r²SCAN run on HfTaSn in I4/mmm finished: DOS at the Fermi level = 0.43 per eV per atom
r2SCAN+rVV10 run on ordered Cs0.5Rb1.5InBr3 in C2/m finished: average volume per atom = 39.7 Å³/atom
r²SCAN run on Ag2MnSnS4 in I-4 finished: elastic stiffness constant C16 = -0.3 GPa
r2SCAN+U shifted to the HSE06 gap run on NaLiFe(PO4)F in Pnma finished: photon energy at which the direct absorption coefficient reaches 1 μm⁻¹ = 4.22 eV, theoretical blueshift of the absorption onset from the bandgap = 0.66 eV, photon energy at which the direct absorption coefficient reaches 10 μm⁻¹ = 7.47 eV, α at 589 nm (direct transitions only) = 0.00 per μm, ideal solar cell efficiency for a 0.5 μm thick absorber with direct absorption only = 0.0 %
r²SCAN run on La2Mn3FeGe4 in P-4m2 finished: shear modulus G = 55.2 GPa, Young's modulus = 135 GPa, ν = 0.22, density ρ = 6.76 g cm⁻³, modulus of hydrostatic compression = 81.3 GPa, universal anisotropy index A^U = 0.16
r²SCAN run on AgZn2Al6 in C2/c finished: average volume per atom = 16.3 Å³/atom
HSE run on KPdPuSe3 in Cmcm finished: theoretical E_g = 0.00 eV
r²SCAN run on VMo2Cr6 in C2/m finished: intraband plasma frequency = 3.85 eV, square root of the mean-square Fermi velocity = 4.66 ×10⁵ m/s, ρ·λ = 17.0 ×10⁻¹⁶ Ω m², ħω_p,min = 3.25 eV, ω_p,max = 4.74 eV, resistivity–mean free path product along the best axis = 11.5 ×10⁻¹⁶ Ω m²